Computed values

With PBE0-D3(BJ) on r2SCAN+rVV10 geometries, we obtain for the reaction Al-O + NH3 → Al-NH2 + H-O of one molecule with one Al-O bond in glassy Zr₂Al₂O₇ (scission of one typical 1.78 Å bond, first shell of attacked Al: 5 O, of departing O: 2 Al + 1 Zr, O-centered angles involving this bond 95° and 136°) (remark: barely checked against measurements; a learned potential made the glass; other bonds change too; probably about 0.2 eV too low, to judge by coupled cluster on molecules; the search is unsure in glasses with a metal; the attacked bond doesn't fully break) an ETS − E(lowest state of the molecule beside the bond) of 1.05 eV.
Calculations on an isolated 0.45 nm thick (111) slab of cubic platinum [Fm3̄m] (at 300 K, for charge transport in the [101̄] direction in a slab of 2 atomic planes) with r2SCAN on rescaled PBEsol geometries (remark: not checked against measurements) yield a ballistic electrical conductance per unit transverse length of 11.9 G₀/nm, an area-specific ballistic conductance G_bal/A of 2.02 ×10¹⁵ S/m², a bulk-normalized ballistic conductance per area of 0.996 and an electrical conductivity normalized to the bulk value for the same constant relaxation time of 0.938.
Calculations on barium-doped ZrO₂ in the polar Pca2_1 phase, Ba on 3.12% of cation sites with compensating V_O on 1.56% of O sites (biaxially strained (-1%) (001) film, single Zr₃₁BaO₆₃ SQS, coherent polarization reversal by exchange of the polar and nonpolar spacer layers) with LDA (remark: not checked against measurements) yield a ferroelectric switching barrier of 55.6 meV per formula unit, an energy difference between the reversed and initial states at fixed dopant positions of 33.7 meV per formula unit and a Ps along c (ΔP/2) of 54.2 μC/cm2.
Calculations on GdScO₃ perovskite (pseudomorphic (001) layer, biaxial strain ε∥ = +3%, Cc) with r2SCAN+rVV10 (remark: not checked against measurements) yield an effective coordination number (ECoN) of Sc of 5.9, a maximum deviation of scandium from its ideal crystallographic position of 0.23 Å and a maximum deviation of oxygen from its ideal crystallographic position of 0.66 Å.
With r2SCAN, we obtain for Sb substituting for Si at the (112)[1-10] symmetric tilt grain boundary in C11b WSi2 (substituting for Si 2.8 Å from the boundary plane, one solute atom per 0.82 nm²) (remark: not checked against measurements) a ΔE_seg from a substitutional site in bulk WSi₂ (negative = attractive) of -0.43 eV.
Calculations on SiCl3 adsorbed on Si-terminated ZrSi2(021) (axes c < a < b) with r2SCAN+rVV10//rev-vdW-DF2 (remark: the same calculation in rev-vdW-DF2 missed its lab check) yield a formation energy w.r.t. HCl(g) + SiH₄(g) + H₂(g) of -3.70 eV.
Calculations on gaseous HfCl(OH) (name: chloro(hydroxo)hafnium) with ωB97M-V//ωB97X-D3(BJ) (remark: the spin-orbit correction may lower a closed shell slightly too much) yield an energy of the relaxed cation relative to the cation at the neutral geometry of -0.50 eV and an energy change of the anion on relaxation from the neutral geometry of -0.11 eV.
Calculations on the metathesis reaction MoO₂Cl₂ + Zn(C₂H₅)₂ → MoO₂(C₂H₅)Cl + Zn(C₂H₅)Cl in the gas phase with transition-state theory with Eckart tunneling on ωB97M-V//ωB97X-D3(BJ) (remark: not checked against measurements) yield a log10 of the ratio of reaction rate to collision rate at 100 °C in the high-pressure limit of -7.1, a log10 of the ratio of reaction rate to collision rate at 200 °C in the high-pressure limit of -7.0, a log10 of the ratio of reaction rate to collision rate at 300 °C in the high-pressure limit of -6.9 and a log10 of the ratio of reaction rate to collision rate at 400 °C in the high-pressure limit of -6.8.
With HISS, we obtain for Si_{N} in w-aluminum nitride (M_tot = 1 μ_B at q = +4, M_tot = 2 μ_B at q = +3) (remark: it has rearranged away from the named sites; one charge is never the lowest (negative U); an unsure charge correction; one vibration describes it poorly; such values missed their lab check) a S (q = +4, from the q = +3 geometry) of 29, a 1D effective phonon energy ħΩ, charge +4, +4/+3 CCD of 46 meV, a S (q = +3, from the q = +4 geometry) of 56, a 1D effective phonon energy ħΩ, charge +3, +4/+3 CCD of 36 meV and an emission FWHM at 0 K for electron capture in charge state +4 of 0.47 eV.
Calculations on a free-standing (101) film of 4 cation layers cut from polar orthorhombic (Pca21) Hf0.5Zr0.5O2 (polar axis c, Hf and Zr in alternate planes, 1×2 cell, with 1 × (O²⁻ added on the positive face and O²⁻ taken off on the negative face) per 74 Å² cell) with one-shot HSE06 on r2SCAN+rVV10 orbitals and geometries (remark: not checked against measurements) yield an energy of the parent bulk crystal relative to the bulk monoclinic (P21/c) phase of 66.1 meV per cation.
With r2SCAN+rVV10, we obtain for a surface Si atom (bonded to 3 Co and 2 Si, and to F of the adsorbate; 0.1 Å above the adsorbate-free surface's top heavy atom; one of 2 alike) beside reacted SF6 (split into F3S (on Co) and 3 × F (on Si)) on bare CoSi2(111), ending in a Si-Co-Si trilayer (coverage 0.91 per nm²) (remark: other products may be lower) a shortest Si–Co bond length of 2.24 Å, a maximum Si–Co bond length of 2.37 Å, a lower end of the Si–Si bond-length range of 2.51 Å, a longest Si–Si bond length of 2.55 Å and a surface–adsorbate Si–F bond length of 1.62 Å.
With optB88-vdW//rev-vdW-DF2, we obtain for CH adsorbed on CO-precovered Rh(111) with 6.0 CO per nm² (1.01 nm² of surface per periodic cell) (remark: the same calculation in rev-vdW-DF2 missed its lab check on clean surfaces) a ΔE_form (ref. CH₄(g) and H₂(g)) of 0.71 eV and a change in adsorption energy relative to the clean surface (positive = weaker binding) of 0.05 eV.
Calculations on the band of the Si-H stretch of SiH bonded to Ge and two Si (one mode per cell) at the reacting site after the step Cl* + H* → HCl(g) (at two bonded surface atoms (Si-Cl and Ge-H)) on otherwise H-saturated Si(110) surface (cell covering 1.3 square nanometres) with rev-vdW-DF2 (remark: not checked against measurements; the product may have lower forms) yield a surface-normal component of the infrared intensity per cell of 5.8 km/mol.
With r2SCAN+rVV10//rev-vdW-DF2, we obtain for an adlayer of CO on Al-terminated Al3Ti(110) (1.4 nm² cell) (remark: not checked against measurements; the surface itself rearranges; at best metastable in rev-vdW-DF2) a ΔE_ads per adsorbate (mean, 10.7 nm^-2, negative = exothermic) of -0.94 eV and a ΔE_ads per adsorbate (mean, 12.9 nm^-2, negative = exothermic) of -0.87 eV.
Calculations on the reaction Mo(NMe2)4 → Mo(NMe2)3* + NMe2* (with further changes of bonds; Mo(NMe2)4 = tetrakis(dimethylamido)molybdenum) on wurtzite-type CoO(0001) surface with a bridging OH coverage of 5.7 nm⁻² (model of the native oxide of Co) (1.40 nm² surface unit cell, gas-phase pressure of 10 Pa) with transition-state theory on HSE06-D3(BJ)//r2SCAN+rVV10 (remark: r2SCAN+rVV10 missed its lab check on sticking probabilities; an electron probably moves on adsorption; includes a rearrangement of the surface; with estimated vibrations) yield a log10 of the rate constant from the adsorbed state in s⁻¹ at 250 °C of 5.0.
Calculations on substitutional F (F_Mo) in the off-centre configuration in cubic trimolybdenum silicide [Pm3̄n] with RPBE (remark: not checked against measurements) yield an E_f − E_f,min for F sites, Mo-rich limit bounded by zero native defect formation energy of 0.65 eV, an E_f − E_f,min for F sites, Si-rich limit bounded by zero native defect formation energy of 0.00 eV and a formation energy relative to the most stable F site, at the midpoint of the chemical potential range of 0.00 eV.
Calculations on V_O with added H near the a-SiO₂/a-InGaZnO₄ interface (model 2) (5.7 Å from interface 1 on the amorphous SiO₂ side) with HSE06 (remark: one site in one model; not checked against measurements) yield a binding energy (positive if bound) relative to interstitial H 5.0 Å into the amorphous SiO₂, Fermi level at the CBM of amorphous InGaZnO₄ of -0.16 eV.
With HSE06 on r2SCAN geometries, we obtain for a Zn atom (neighbours O at 1.94, 1.95, 1.96 and 2.21 Å; H at 1.78 Å; nearest metal Zn at 2.96 Å; 1.78 Å from the defect) at interstitial H (charge 0; as H on metal; nearest metals Zn at 1.8 Å, Zn at 1.8 Å, In at 2.1 Å, Zn at 2.9 Å and In at 3.5 Å) in amorphous In-Ga-Zn oxide (In:Ga:Zn = 5:1:6) (remark: a learned potential made the glass; the structure isn't a minimum in HSE06; this form is never the stable one in HSE06) a s-like net spin within the atom's PAW radius of -0.007 electrons, a spin-up minus spin-down p occupancy of the atom's PAW sphere of 0.004 electrons and an on-site d spin population (PAW sphere) of 0.042 electrons.
Calculations on Sc-doped wurtzite AlN with Sc on 29.2% of cation sites (stress-free, Al₃₄Sc₁₄N₄₈ SQS supercell, one configuration) with r2SCAN yield a c-axis longitudinal acoustic velocity with piezoelectric stiffening of 9.17 km/s.
Calculations on SiH2CH3 adsorbed on Si-terminated hexagonal MoSi2(10-11) with rev-vdW-DF2 (remark: this method missed its lab check; some starts fell apart, so it may be short-lived) yield a formation energy w.r.t. CH₄(g) + SiH₄(g) + H₂(g) of -0.65 eV.
With ωB97M-V/SMD//B3LYP-D4, we obtain for the intermediate in the aqueous cleavage of the Si-H bond of Si(OH)F2-H by water (3 further explicit waters, in pure water, associative path; at this point: adduct) a Wiberg bond order between the central Si and the leaving H of 0.82, an IAO partial charge of the central Si of 1.74 e and a leaving-hydrogen IAO charge of -0.24 e.
With r2SCAN+rVV10, we obtain for aluminum-doped ZrO₂ in the polar Pca2_1 phase, Al on 6.25% of cation sites with compensating V_O on 1.56% of O sites ((111) film, 0% epitaxial strain, one Zr₃₀Al₂O₆₃ SQS supercell) an Al effective coordination number of 4.9, a mean bond distance of Al to its bonded neighbours of 1.891 Å, a Zr effective coordination number of 6.5, a mean bond distance of Zr to its bonded neighbours of 2.136 Å, an O effective coordination number of 3.2 and a mean bond distance of O to its bonded neighbours of 2.117 Å.
With ωB97M-V//ωB97X-D3(BJ), we obtain for the gas-phase dissociation ZrCl3(OSiMe3)⁺ → ZrCl3 + OSiMe3⁺ (rearranged) (remark: not checked against measurements) an energy change on dissociation at 0 K of 2.10 eV.
With PBEsol, we obtain for the band of the rock of NH2 bonded to Si (5 modes per cell) at the reacting site before the step N-H* + Hf(NMe2)4 → N-Hf(NMe2)3* + HNMe2 on β-Si3N4(0001) with 6.0 NH2 and 6.0 NH per nm² (1.5 nm² cell) (remark: such values missed their lab check in r2SCAN+rVV10) a harmonic freq. (intensity-weighted avg.) of 866 cm^-1.
Calculations on the electron-induced dipolar dissociation of gaseous Lu(OH)₂ into Lu(OH)⁺ and OH⁻ with PBE0-D3(BJ)//ωB97X-D3(BJ) (remark: not checked against measurements) yield a thermodynamic threshold (T = 0 K) of 9.44 eV.
With PBEsol + Landauer transport, we obtain for the L12 Al3Sc(111) / 4 atomic planes of bcc W(110) / L12 Al3Sc(111) junction (listed from the bottom up, matched at 3:12:3 surface cells, strained by up to 2.6%, close-packed rows parallel, the two leads aligned) (remark: the same calculation in r2SCAN missed its lab check on sharp joins of pure metals; an idealized interface) an area-specific resistance of 3.84 fΩ m², an average reflection probability R of 68.1 % and a Landauer G/A of 0.1773 ×10¹⁵ S/m².
Calculations on dissociative electron capture by gaseous YCl₂(SH) to give YCl(SH)⁻ and atomic chlorine with CCSD(T)//ωB97X-D3(BJ) (remark: not checked against measurements) yield a thermodynamic threshold (T = 0 K) of 3.72 eV.
With PBE0-D3(BJ), we obtain for gaseous V(NtBu)F3 a V-N bond length (central atom to ligand) of 1.591 Å, a V-F bond length (central atom to ligand) of 1.736 Å, an IAO charge on the central V of 1.57 e and a net atomic charge of the central vanadium atom by Bader partitioning of 2.28 e.
Calculations on [Ta(C₂H₃O₂)(OH)₄(H₂O)] dissolved in water (octahedral, singlet, ligand bound by 1 carboxyl O; ligand, in any protonation state: acetate) with B3LYP-D4/C-PCM with no outer waters yield an O–H distance for the bond involving the most positive hydrogen atom of 0.971 Å, a vibrational zero-point energy of 331.9 kJ/mol and a coordination number of Ta of 6.
With r2SCAN+rVV10, we obtain for Ag_6 cluster on the clean InP(110) surface (energetically preferred 3D or upright adsorption geometry) a d_min(Ag-Ag) in the cluster of 2.64 Å, a closest contact with a surface P atom of 2.38 Å, a net Bader charge of the cluster of 0.15 e, a net spin magnetisation of the cluster by Hirshfeld partitioning of 0.0 μB and an E_adh, frozen free-cluster reference (positive = bound) of 7.26 eV.
With HSE06-D3(BJ)//r2SCAN+rVV10, we obtain for the reaction O-Si(OEt)3* + H2O → O-Si(OH)(OEt)2* + EtOH (co-reactant's ligand exchange; following O-H* + Si(OEt)4 → O-Si(OEt)3* + EtOH; the grafted Si is bonded to one O of the surface) on amorphous InGaZnO₄ with a surface OH concentration of 6.9 per nm² (cell cross-section 1.16 nm² parallel to the surface) (remark: r2SCAN+rVV10 missed its lab check on barriers; one patch of a glass that a learned potential made; the barrier may be largely the molecule's release from another site) a transition-state energy relative to the adsorbed state of 1.35 eV, a transition-state energy relative to the separated reactants of 0.47 eV and a reverse barrier from the adsorbed products of 0.98 eV.
With harmonic transition-state theory on rev-vdW-DF2, we obtain for the reaction SiHCl3* → SiHCl2* + Cl* on Ru/Si-terminated CsCl-type RuSi(110) (remark: this method missed its lab check on barriers; it probably has a faster way to split; DFT didn't follow the whole path) a log10 kf(200 °C) in s⁻¹ of 5.8, a log10 kf(300 °C) in s⁻¹ of 6.9, a log10 kf(400 °C) in s⁻¹ of 7.7, a common logarithm of the rate constant of the back reaction in s⁻¹ per site, at 300 °C and unit coverages of -2.4 and a log10 γ at 300 °C, γ = reaction probability per gas-surface collision of -6.1.